Simulation summary

We ran RPBE//r²SCAN+rVV10 on hydroxylated bixbyite In2O3(111), with 3.4 bridging OH per nm², after replacing 3.4 OH per nm² by Cl (simulation cell with a 1.78 nm² cross-section parallel to the surface) and found that its shift of the vacuum level from the unmodified surface, relative to the potential deep in the slab is 1.66 eV.
When the reaction Si-O + HF → Si-F + H-O of one molecule with one Si-O bond in a-Si4O5N2 (with the unreacted molecule near a typical 1.62 Å bond between the Si to be attacked (4 O neighbors) and the leaving O (2 Si neighbors, bond angle 131°)) is calculated with r²SCAN+rVV10 (remark: a learned potential made the glass), the d(Si–O) between the attacked and leaving atoms is 1.64 angstrom, the distance from the molecule-derived F to the attacked Si site is 3.76 angstrom, the F(molecule)–H(transferred) distance is 0.95 angstrom and the separation between the departing oxygen and the hydrogen being transferred is 1.82 angstrom.
When a hydrogen interstitial defect (H_{i}) in 2H-tungsten diselenide [P6_3/mmc] (2H, exp. lattice constants, q = +1, D_3h defect symmetry) is calculated with r2SCAN, the average distance between the defect H atom and 3 neighboring W atoms is 1.911 angstrom and the total spin magnetic moment is 0 μB.
We ran HISS + transition-state theory with a kT/h prefactor on oxygen vacancy (V_O) close to the interface between amorphous Al2O3 and amorphous InGa3Zn2O8 (1.3 Å into the amorphous Al2O3 from interface 2, total charge +2, reaction: H in the O vacancy + H on a nearby anion → the vacancy + H2) (remark: one path at one site in one model; the reactants have a lower arrangement; not checked against measurements) and found that its log10 of the forward rate constant (s⁻¹) from the ZPE-corrected barrier at 125 °C is 2.8 and its log10 of the forward rate constant (s⁻¹) from the ZPE-corrected barrier at 400 °C is 7.2.
When thermally activated (plasma-free) ALD of Al3Ti on Al3Ti(110) with Al termination, exposures in the order TiBr4, Al(CH3)2Cl, H2 (doses: 10 Pa for 2 s then 100 Pa for 10 s then 100 Pa for 10 s, with 5 s purges) is calculated with a mean-field microkinetic model on rev-vdW-DF2 (worse than guessing on published processes) (remark: this model missed its lab check; saturation is unsure, as dense layers rebuild the surface; no growth of Al3Ti, with solid TiC favoured; that may be false, as this functional puts deposition too far uphill; not yet steady), the net growth per cycle (GPC) of Al at 100 °C is -0.011 atoms/nm² and the net growth per cycle (GPC) of Ti at 100 °C is 0.0099 atoms/nm².
We ran HSE06 + transition-state theory with r²SCAN prefactors on interstitial H in amorphous In-Ga-Zn-O with an In:Ga:Zn atomic ratio of 2:3:1 (structure 8, 174 atoms per cell) (remark: a learned potential made the glass; the activation energy is too high, to judge by measurements) and found that its defect diffusivity at 100 °C in charge state +1, as log10(D in cm²/s) is -18.6, its defect diffusivity at 200 °C in charge state +1, as log10(D in cm²/s) is -14.9, its defect diffusivity at 300 °C in charge state +1, as log10(D in cm²/s) is -12.6 and its defect diffusivity at 400 °C in charge state +1, as log10(D in cm²/s) is -10.9.
When N on O's site in amorphous Ga-Zn oxide (Ga:Zn = 1:1) (at an O site originally bonded to Ga at 1.83 Å, Ga at 1.84 Å, Zn at 1.98 Å) is calculated with HSE06 (remark: a learned potential made the glass; not checked against measurements, and a related check on crystals missed; one site in one model), the E(-1/+1) - E_VBM is 1.09 eV.
When a substrate-free Hf0.5Zr0.5O2 film with a thickness of 6 cation layers, cut parallel to the (010) plane of the polar Pca21 crystal (P ∥ c, alternating Hf/Zr planes, 1 HCl(ads)/27 Å² on each face) is calculated with r²SCAN+rVV10 (remark: not checked against measurements), the mean cation–anion bond length in cation layer 1 (numbered from the surface, average of the two faces) is 2.158 angstrom, the mean cation–anion bond length in cation layer 2 (numbered from the surface, average of the two faces) is 2.140 angstrom and the mean cation–anion bond length in cation layer 3 (numbered from the surface, average of the two faces) is 2.142 angstrom.